DFT results

A sheet of Bi3SbS6 was studied in r2SCAN (remark: doubtful), where its electron affinity equals 5.2 eV.

Within LAK, orthorhombic Ag2SO4(001) surface (Fddd) (15.3 Å film) is found to have an ionization potential of 6.4 eV.

Within LDA, LiPt (P-6m2) is found to have an energy of formation of -0.6 eV per atom.

Ga2AlP3(11-20) surface (P3m1) (5.8 Å film) was studied in PBE, where its ionization potential equals 5.5 eV.

Within PBEsol, W2GeSi3 (Amm2) is found to have a lowest optical phonon at the zone centre (negative if imaginary) of 137.5 cm⁻¹.

Within PBE, WC-type MoN(11-20) surface (4.3 Å film) is found to have a mean distance to the nearest neighbour of 2.089 Å, a distance between the film's outermost nuclei of 2.717 Å and a shortest distance between two atoms of 2.060 Å.

The C(P) defect (site 2 of 2) in TiP-type HfP (1 in 16) was studied in r2SCAN, where its lattice constant a equals 3.640 Å, its lattice constant c equals 12.30 Å, its mean distance from the doped site to its 6 nearest neighbours equals 2.358 Å and its change in volume per atom equals -1.768 %.

Within MACE-MPA-0 (machine-learned potential), the neutral V(O) defect (next to 2 Zr) in Ba2ZrSnO6 (P4/mmm) (30-atom cell, from the pure elements) is found to have a defect formation energy of 5.1 eV.